DFT results

AM05 predicts that a (010)-oriented Hf3C2N surface in Immm (slab thickness = 4.6 Å) (remark: doubtful: it includes the strain energy of another functional's geometry) has an E_surf of 2.05 J m-2.
MACE-MPA-0+D3(BJ) (machine-learned potential) predicts that a (110)-oriented zinc-blende ZnSe surface (slab thickness = 10.1 Å) has an E_surf of 0.56 J m-2. Experiment gives it a surface energy of 0.6 J/m² ((110) face, fracture energy, fracture experiments).